DFT results

* HfGe4SiN8 [R3m]: PBEsol Debye temperature from elastic constants 680.5 K
* Sr3Ag2Mg2P4 [P-3m1]: r2SCAN Debye temperature from elastic constants 363.1 K
* Ag2SiSeTe2 [Cmc21]: PBEsol Debye temperature from elastic constants 177.4 K
* RbKAuSb [P21/m]: BEEF-vdW Debye temperature from elastic constants 118.2 K
* Al2AsSb [Pmm2]: PET-OMAD-S (machine-learned potential) Debye temperature from elastic constants 309.6 K
* silver antimonate [C2/m]: r2SCAN Debye temperature from elastic constants 269.3 K
* PtPdAg4 [Pmmm]: PBEsol Debye temperature from elastic constants 261.3 K
* In5PAs2Sb2 [Imm2]: PET-MAD-S 1.6 (machine-learned potential) Debye temperature from elastic constants 220.2 K
* NaInAs2O7 [C2]: PBEsol Debye temperature from elastic constants 401.9 K
* strontium trisulfide [Pc]: PET-MAD-S 1.6 (machine-learned potential) Debye temperature from elastic constants 234.4 K
* Cd4SSeTe2 [Amm2]: Stillinger-Weber (force field) Debye temperature from elastic constants 226.1 K
* Ti2Bi5S12 [C2/m]: PBEsol Debye temperature from elastic constants 210.1 K
* chromium gallium carbide [R3m]: PBEsol Debye temperature from elastic constants 658.6 K
* ZnAlAsSe [R3m]: PBEsol+D3(BJ) Debye temperature from elastic constants 313.5 K
* In2Se5 [I4/m]: PBEsol Debye temperature from elastic constants 190.0 K
* BaAl2GaSi [I4mm]: PBEsol Debye temperature from elastic constants 323.9 K
* Zr4Pt4PbGeSn2 [Cm]: PET-OMAD-S (machine-learned potential) Debye temperature from elastic constants 279.9 K
* CdZn5S5Se [P3m1]: PBEsol Debye temperature from elastic constants 308.3 K
* PtCoGeSi [Pmn21]: PBEsol Debye temperature from elastic constants 398.1 K
* Rb2TaNbS6 [Imm2]: PBEsol Debye temperature from elastic constants 185.1 K
* MgZn2P2 [P-3m1]: PBEsol Debye temperature from elastic constants 410.1 K
* Ga3BP4 [Pmm2]: PET-MAD-S 1.6 (machine-learned potential) Debye temperature from elastic constants 510.6 K
* TaMoIr2 [I-4m2]: PBEsol Debye temperature from elastic constants 380.5 K
* Cd4MgSe5 [I-4m2]: PBEsol Debye temperature from elastic constants 190.0 K